| formula | system | functional | remark | reactive adsorption energy (against half a free Al2Me6 molecule) [eV] |
|---|---|---|---|---|
| AlMe3 adsorbed on bare β-Si3N4(10-10) | coverage 0.76 per nm², reacted: split into AlCH3 (on N) and 2 × CH3 (on Si), 2 Al-C bonds opened | RPBE-D3//r²SCAN+rVV10 | not checked against measurements | -7.24 |